Formula  Symmetry  Case  Theory  Remark  Result
Hf1 O3 Sn1  R3m  -  r2SCAN  -  volume 14.2 Å³ per atom
CrVO4-type InPO4  Cmcm  -  HSE06  -  calculated smallest direct gap 4.963 eV
Br2 F2 Rb1 Sc1  P4/mmm  -  r2SCAN+D3(BJ)  -  volume 24.9 Å³ per atom
TeAsBr  P3m1  -  rev-vdW-DF2  without LO-TO splitting  top optical phonon 227 cm⁻¹
Hf1 N6 Nb3 Ta2  P-6m2  -  r2SCAN+SOC  -  density of states within about 0.4 eV of the Fermi level 0.211 states/eV per atom
As1 In4 P2 Sb1  P3m1  4 GPa  r2SCAN  -  calculated band gap 0.00 eV
As1 Ba1 O6 Sr1 Y1  F-43m  -  PBEsol  -  shear modulus (Hill average) 80.85 GPa; Young's modulus (Hill average) 206.2 GPa; elastic constant C11 292.8 GPa; elastic constant C12 82.74 GPa; elastic constant C44 67.80 GPa
β-Sn  I41/amd  -2.4% uniaxial strain along [100]  PET-OMat-S (machine-learned potential)  -  energy relative to the unstrained cell 0.629 meV/atom; uniaxial stress, positive in tension -0.390 GPa